crystal  symmetry  case  method  cell spin magnetic moment [μ_B]  max. atomic spin moment m_s [μ_B]
cubic potassium chromium hydride (K3CrH6)  No. 225  neutral Cr self-interstitial, 40-atom cell  DFT-PBEsol  16.01  3.033
tetragonal yttrium uranium oxide (YUO4)  No. 141  Pa-on-U substitution, 1 in 4  DFT-PBEsol  3  0.936